| Formula | Symmetry | Case | Theory | Result |
|---|---|---|---|---|
| SbSc4Te4 | C2/m | -1% uniaxial strain along [001] | PET-MAD-S 1.6 (machine-learned potential) | strain energy per atom 0.622 meV atom⁻¹; applied uniaxial stress (σ > 0 for tension) -0.693 GPa |
| ordered In0.75Ga0.25P0.5As0.5 | Amm2 | +2.25% shear strain between [100] and [010] | DFT-r2SCAN | strain energy per atom 0.943 meV atom⁻¹; stress in shear 0.523 GPa |
| Heusler ZrPd2Al | Fm-3m | +2% biaxial strain in the (001) plane | EAM (force field) | strain energy per atom -0.129 meV atom⁻¹; mean in-plane stress (negative in compression) 0.057 GPa |
| delafossite LaCuO2 | R-3m | +2% uniaxial strain along [11-20] | MS1 | strain energy per atom 2.574 meV atom⁻¹; applied uniaxial stress (σ > 0 for tension) 2.334 GPa |
| GeSi2 | I-4m2 | +2.4% uniaxial strain along [001] | DFT-PBEsol | strain energy per atom 4.238 meV atom⁻¹; applied uniaxial stress (σ > 0 for tension) 2.774 GPa |
| CuAgB2S4 | I-4 | +1.2% biaxial strain in the (100) plane | PBEsol+U | strain energy per atom 1.829 meV atom⁻¹; mean in-plane stress (negative in compression) 1.701 GPa |
| SrCu2O2 | I41/amd | +1% uniaxial strain along [001] | DFT-PBEsol | strain energy per atom 0.621 meV atom⁻¹; applied uniaxial stress (σ > 0 for tension) 1.382 GPa |
| antifluorite CMg2 | - | +3% biaxial strain in the (001) plane, other dimensions held | DFT-PBEsol | strain energy per atom 18.51 meV atom⁻¹; mean in-plane stress (negative in compression) 7.503 GPa |